| formula | space group | system | method | remark | result |
|---|---|---|---|---|---|
| a-SiO2 with 4.1 F atoms/nm² | - | etch step (*O)2SiF2 + HF(g) + NH3(g) → (*O)SiF3 + *OH + NH3(g) (HF breaking the Si-O back bond, with NH3 as the proton's relay), cleavage of the 1.61 Å bond of the Si initially coordinated by F at 1.56 and 1.58 Å and O at 1.60 and 1.61 Å, cell area 1.45 nm² | HSE06-D3(BJ)//r2SCAN+rVV10 with a ωB97M-V cluster correction | not checked against measurements; a lower adsorbed state, with the proton already passed, may exist; one patch of a glass that a learned potential made; one site of one small amorphous model; the surface is metastable, as it has a lower form | combined adsorption energy E_ads of both molecules in the pre-reaction complex (negative if favourable) -1.12 eV |
| unsupported (100) nanosheet comprising 6 cationic layers of antipolar Pbca-HfO2 | - | HCl adsorbed on both surfaces at 2 per 26 Å² each, indexed to lattice parameters 10.0, 5.2 and 5.0 Å | one-shot HSE06 on r2SCAN+rVV10 orbitals and geometries | not checked against measurements; sensitive to the arrangement of H; the k-mesh can miss a band edge | electron affinity E_vac − E_C (bulk E_C, avg. of both faces) 3.46 eV |
| InGaZnO4 with an amorphous structure | - | O atom (bonded to 2 In and 1 Zn; 2.91 Å from the defect) at an O vacancy (charge 0; the missing O was bonded to 2 In, 1 Ga and 1 Zn; nearest metals In at 1.8 Å, Zn at 1.9 Å, Ga at 2.2 Å, In at 2.7 Å and Zn at 3.2 Å) | LAK on r2SCAN geometries | such values missed their lab check; a learned potential made the glass | ¹⁷O QCC (C_Q) 4.84 MHz |
| a-Si3N4 with 4.3 F/nm² and 4.3 NH/nm² | - | reaction N-H* + SiMe3(NMe2) → N-SiMe3* + HNMe2 (SiMe3(NMe2) = (dimethylamino)trimethylsilane), supercell area 1.16 nm², p_gas = 10 Pa | transition-state theory on rev-vdW-DF2//r2SCAN+rVV10 | this method missed its lab check on sticking probabilities; its edge-sharing tetrahedra may be unusually reactive; one patch of a glass that a learned potential made; the slab has a lower form | log10 of the net rate per site in s⁻¹ at 150 °C, ignoring competing reactions -8.6; log10 of the net rate per site in s⁻¹ at 250 °C, ignoring competing reactions -7.4; log10 of the net rate per site in s⁻¹ at 350 °C, ignoring competing reactions -6.5; log10 of the net rate per site in s⁻¹ at 450 °C, ignoring competing reactions -5.9 |
| Pt(cyclo[C(CH2)CHCHCHCH])(CH3)3 adsorbed on Si-terminated PtSi(011) (axes b < a < c) | - | - | optB88-vdW//rev-vdW-DF2 | the same calculation in rev-vdW-DF2 missed its lab check; a pose with a barely broken bond is lower; some starts fell apart, so it may be short-lived | formation energy, ΔE_form, using solid Pt, CH4 gas and H2 gas as references 8.46 eV |
| interstitial C at the asymmetric 52.2° grain boundary (3 -4 0)/(2 -11 10) (Σ75) in bcc Mo | - | site ranked 26 of 140 from the most stable by a learned potential, 0.67 solute atoms per nm² | PBEsol + Landauer transport | the same calculation in r2SCAN missed its lab check on pure metals' clean boundaries | Δγ_GB (specific resistance change from the clean GB) 0.006 fΩ m²; areal resistance 0.912 fΩ m²; average reflection probability R for electrons incident from the (3 -4 0) grain 52.9 %; average reflection probability R for electrons incident from the (2 -11 10) grain 52.2 %; area-normalised Landauer conductance, G/A 0.5765 ×10¹⁵ S/m² |
| clean Ru(0001) | - | C atom (in C14H16Ru; bonded to 3 C and Ru; one of 2 alike) of reacted Ru(EtCp)2 (split into C14H16Ru (on Ru) and 2 × H (on Ru)), θ = 0.99 nm⁻² | RPBE ΔSCF on r2SCAN+rVV10 geometries | its lab check passed, but had no case like this; other products may be lower; the hole is probably overscreened in this small cell | C 1s core-level binding energy relative to E_F (calibrated against one experimental peak) 285.05 eV |
| Si(111), with one H on each top Si atom | - | ordered monolayer of the alkene C6H12 (Si-H* + R-CH=CH2 → Si-CH2CH2R*, R = butyl), 5.21 molecules per nm², 2 per cell | rev-vdW-DF2 | - | count of tail torsion angles in the gauche state 0 per cell; mean molecule–substrate bond count 1 per molecule; avg. bond length, adsorbate C to substrate Si 1.92 Å |
| hexagonal gallium nitride | - | Fe_Ga defect, charge 0, spin 5/2, about C3v symmetry, nucleus: Ga with 4 N at 1.95 to 1.96 Å, 5.19 Å from the atom with the most spin | DD-PBE0 on HSE06 geometries | the isotropic part lacks core polarization | ⁶⁹Ga isotropic hyperfine coupling -0.73 MHz; axial hyperfine coupling constant b of ⁶⁹Ga (with A∥ = a + 2b) 0.13 MHz |
| PdSi | Pnma | 0.2 at.% excess Si | RPBE + transition-state theory with r2SCAN vibrations | the same calculation in r2SCAN missed its lab check on diffusion in compounds; a lower path may exist | local Arrhenius slope at 300 °C, as an activation energy, of the net-transport (not tracer) diffusivity of Si in the b direction 1.12 eV; log10 D_Si (cm²/s) at 100 °C, ∥ b, net transport, not tracer -22.5; log10 D_Si (cm²/s) at 300 °C, ∥ b, net transport, not tracer -17.3; log10 D_Si (cm²/s) at 400 °C, ∥ b, net transport, not tracer -15.7 |
| Al(CH3)Br* → Al(CH3)* + Br* on Al/Sc-terminated Al3Sc(111) | - | - | r2SCAN+rVV10//rev-vdW-DF2 | this method puts whole depositions too far uphill | ΔE_rxn (species adsorbed separately) -0.10 eV |
| hexagonal Al3Y | P63/mmc | 0.2 at.% Al-rich | RPBE + dilute-defect thermodynamics | the same calculation in r2SCAN missed its lab check on diffusion in compounds | c-axis effective activation energy for diffusion mediated by Al vacancies at 300 °C, E_f + E_m 2.57 eV; effective activation energy for diffusion along c via the Al antisite-vacancy pair at 300 °C (formation + migration) 3.18 eV; effective activation energy for diffusion along c via the Y antisite-vacancy pair at 300 °C (formation + migration) 6.22 eV; E_a,eff for Al_i-mediated diffusion along [001] at 300 °C (formation + migration) 2.97 eV |
| SiCl3CH3 adsorbed on Ir(111) | - | - | detailed balance with unit sticking on optB88-vdW//rev-vdW-DF2 | the same calculation in rev-vdW-DF2 missed its lab check on binding energies | common logarithm of the desorption rate coefficient k_des in s⁻¹ at 200 °C 10.0; common logarithm of the desorption rate coefficient k_des in s⁻¹ at 300 °C 10.9; common logarithm of the desorption rate coefficient k_des in s⁻¹ at 400 °C 11.6 |
| gas-phase formation of MoO2BrCl and HBr from MoO2Br2 and HCl by protonolysis | - | - | PBE0-D3(BJ)//ωB97X-D3(BJ) | the same calculation in ωB97M-V missed its lab check on activation energies | enthalpy barrier at 298 K with respect to the free reactants on the singlet potential energy surface 45.0 kJ/mol |
| monoclinic GaAl7N8 | Cm | Cl_N defect, ordered alloy, Wyckoff 4b, NN: 3 Al + 1 Ga, d_avg = 1.90 Å | DD-RSH-CAM | - | transition level ε(2+/+) measured from the VBM 4.92 eV; transition level ε(2+/+) measured down from the CBM 1.06 eV; transition level ε(+/0) measured from the VBM 5.24 eV; transition level ε(+/0) measured down from the CBM 0.74 eV |
| gaseous RhCp(CNMe)⁻ | - | doublet, anion of: (cyclopentadienyl)(methyl isocyanide)rhodium | ωB97X-D3(BJ) | - | min. Rh-C distance (centre to ligand) 1.811 Å; max. central atom-ligand distance d(Rh-C) 2.361 Å; θ(C-Rh-Cp) 154 ° |